When MoReS4 (P-3m1) (at 2 GPa) is calculated with PBE+D3(BJ), the cell length a is 3.119 angstrom, the c-axis length is 23.46 angstrom, the D_calc is 6.899 g/cm3, the ⟨d_NN⟩ is 2.390 angstrom, the shortest S–neighbor distance in the first coordination shell is 2.380 angstrom and the first-shell S bond distance (max.) is 2.411 angstrom.
When ordered Mg₀.₄Zn₀.₆O (#44) ((001) biaxial strain, ε = +1%) is calculated with PBEsol, the electron effective mass m* is 0.24 m0.
When InSbSeTe₂ (#160) (constrained to the BiSbSeTe₂ lattice) is calculated with PBE+D3(BJ) (remark: doubtful: the gap is so narrow that the bands may be crossed or inverted), the computed VBM–CBM gap is 0.10 eV.
We ran PET-MAD-S 1.6+D3(BJ) (machine-learned potential) on CdS₃SeZn₃ (#156) and found that its E_f is -0.94 eV per atom.